Simulation summary

PtPd2NiSi4 (space group Pm), neutral Pd-on-Pt antisite (site 1 of 2), 32-atom cell
functional: DFT-PBEsol
average outward displacement of the defect's nearest neighbors: -0.006 angstrom
max. displacement of host atoms: 0.022 angstrom